DFT results

Crystal; Space group; System; Functional; Remark; Result
IrCuZnGa; I-4m2; +1.2% biaxial strain in the (001) plane; r2SCAN; -; "unit cell dimension a 3.867 angstrom; c 7.180 angstrom; calculated density 12.09 g/cc; average nearest-neighbor distance 2.638 angstrom; shortest bond length from Zn to its first coordination sphere 2.638 angstrom; distance from zinc to the furthest atom in its first coordination sphere 2.734 angstrom"
monoclinic Ca2Si3O8; C2/m; -; TPSS; doubtful: it includes the strain energy of another functional's geometry; formation enthalpy -2.93 eV per atom
trigonal CaMgHg2Al2; P-3m1; -; SevenNet-0 (machine-learned potential); -; formation enthalpy -0.24 eV per atom
monoclinic C3F3BrN2S3; P2_1/m; on the lattice of C3H3BrN2S3; r2SCAN+D3(BJ)+SOC; doubtful; directionally averaged hole effective mass (harmonic mean) 1.947 m_0
orthorhombic Fe5Al3; Cmmm; -1.5% uniaxial strain along [001]; PBEsol; -; "distance from iron to the furthest atom in its first coordination sphere 2.954 angstrom; average strain perpendicular to the loading direction 0.370 %"
tetragonal Ti2Cu3; P4/nmm; +2.25% shear strain between [100] and [001]; r2SCAN; -; calculated electronic band gap 0.00 eV
orthorhombic NbMoWReSe8; Pmm2; -; HSE06+D3(BJ); -; average volume per atom 18.8 Å3/atom
tetragonal Zr2ZnAl; P4/mmm; -; SOGGA; -; "DOS within ~0.2 eV of EF 0.811 states/eV per atom; ⟨vF⟩ 3.386 10⁵ m/s; Hill-averaged shear modulus GH 48.42 GPa; Hill Young's modulus EH 127.1 GPa; elastic stiffness constant C11 143.3 GPa; elastic stiffness constant C12 99.70 GPa"